{"compound": "diamond cubic Si", "space_group": "Fd-3m", "system": "Zn on Si's site next to interstitial Ni, charge -1, spin 1/2, about Cs symmetry, nucleus: Ni with 5 Si at 2.30 to 2.34 Å and 1 Zn at 2.38 Å, part of the defect and with the most spin", "method": "DD-PBE0 on HSE06 geometries", "remark": "transition-metal guests' couplings missed their lab check; the orbital term is left out, and may be large", "axial nickel-61 hyperfine coupling constant b (convention A∥ = a + 2b) [MHz]": 23.0}